Computed values

crystal & space group & case & theory & result \\
\hline
tetragonal AlGa2ZnBa & No. 119 & +1% [001] uniaxial strain & DFT-HSE06 & calculated band gap 0.00 eV \\
monoclinic ordered Mg0.25Cd0.25Zn0.5Se0.5S0.5 & No. 5 & ε_biax = -1.5% in the (001) plane & MACE-MPA-0 (machine-learned potential) & volume 23.8 Å³ per atom \\
Heusler InCu2Sc & No. 225 & ε_biax = +2% in the (001) plane, all other strains zero & CHGNet 0.3.0 (machine-learned potential) & energy relative to the unstrained cell 6.539 meV/atom; mean in-plane stress, positive in tension 2.886 GPa \\
trigonal CuAsTe & No. 164 & - & PET-OMat-S (machine-learned potential) & volume 25.6 Å³ per atom \\